- GeHf3O8 in P-43m, point defect H_i: HSE06 transition level ε(+/−) measured from the VBM 4.33 eV, transition level ε(+/−) measured down from the CBM 1.77 eV
- Sb2S3 in P-1, Sn on Sb's site, site 2i at 0.39 0.37 0.83: r2SCAN+rVV10 with HSE06 band edges transition level ε(+/0) measured from the VBM 0.87 eV, donor ionization energy (+/0) 1.57 eV, acceptor ionization energy (0/−) 0.91 eV, transition level ε(0/−) measured down from the CBM 1.53 eV
- CaO6Si2Zn clinopyroxene, point defect F_O, site 8f at 0.14 0.25 0.68: HSE06 transition level ε(+/−) measured from the VBM 5.20 eV, transition level ε(+/−) measured down from the CBM 0.97 eV
- delta′-strontium metasilicate in P21/c, point defect Si_i: r2SCAN with HSE06 band edges transition level ε(4+/2+) measured from the VBM 2.87 eV, transition level ε(4+/2+) measured down from the CBM 3.64 eV, transition level ε(2+/+) measured from the VBM 4.31 eV, transition level ε(2+/+) measured down from the CBM 2.20 eV, transition level ε(+/0) measured from the VBM 4.44 eV, donor ionization energy (+/0) 2.07 eV
- scheelite lanthanum niobate, point defect V_O: DD-RSH-CAM transition level ε(2+/+) measured from the VBM 4.46 eV, transition level ε(2+/+) measured down from the CBM 2.59 eV, transition level ε(+/0) measured from the VBM 4.78 eV, donor ionization energy (+/0) 2.27 eV, acceptor ionization energy (0/−) 5.89 eV, transition level ε(0/−) measured down from the CBM 1.16 eV
- calcium selenogallate (CaGa2Se4) in Fddd, point defect Mg_Ga, site 32h at 0.08 0.3 0.25: r2SCAN with HSE06 band edges (remark: further charges may be stable) acceptor ionization energy (0/−) 0.46 eV, transition level ε(0/−) measured down from the CBM 2.57 eV
- stannite copper zinc silicon sulfide, point defect Si_Zn: r2SCAN with HSE06 band edges transition level ε(2+/+) measured from the VBM 0.87 eV, transition level ε(2+/+) measured down from the CBM 1.68 eV, transition level ε(+/0) measured from the VBM 1.14 eV, donor ionization energy (+/0) 1.40 eV, acceptor ionization energy (0/−) 2.18 eV, transition level ε(0/−) measured down from the CBM 0.37 eV
- Cu2CdSiTe2Se2 in Fmm2, Mg on Cu's site: HSE06 transition level ε(+/0) measured from the VBM 1.17 eV, donor ionization energy (+/0) 0.01 eV
- AgSe2Y in P212121, point defect N_Se, site 4a at 0.23 0.99 0.53: HSE06 acceptor ionization energy (0/−) 0.03 eV, transition level ε(0/−) measured down from the CBM 2.03 eV
- B1 lead sulfide, point defect Ta_i: HSE06 (remark: further charges may be stable) transition level ε(2+/+) measured from the VBM 0.81 eV, transition level ε(2+/+) measured down from the CBM 0.00 eV, transition level ε(+/0) measured from the VBM 0.81 eV, donor ionization energy (+/0) 0.00 eV
- LiAsF6 in R-3, Si on As's site: r2SCAN with HSE06 band edges (remark: further charges may be stable) acceptor ionization energy (0/−) 4.14 eV, transition level ε(0/−) measured down from the CBM 4.23 eV
- ordered Cd0.5Zn0.5Se in Cm, point defect H_i: HSE06 transition level ε(+/−) measured from the VBM 1.57 eV, transition level ε(+/−) measured down from the CBM 0.27 eV
- Ca2O4Pd in Pbam, point defect La_Ca: r2SCAN with HSE06 band edges (remark: further charges may be stable) transition level ε(+/0) measured from the VBM 1.71 eV, donor ionization energy (+/0) 0.73 eV
- CsKZrS3 in C2/c, Ba on Cs's site: DD-RSH-CAM (remark: further charges may be stable) transition level ε(+/0) measured from the VBM 3.24 eV, donor ionization energy (+/0) 0.77 eV
- CdMg5S6 in C2/m, point defect Mg_i: HSE06 (remark: further charges may be stable) transition level ε(2+/+) measured from the VBM 2.34 eV, transition level ε(2+/+) measured down from the CBM 0.73 eV
- As4Ga2MgSi in I-42m, point defect Mg_Ga: r2SCAN with HSE06 band edges acceptor ionization energy (0/−) 0.04 eV, transition level ε(0/−) measured down from the CBM 1.51 eV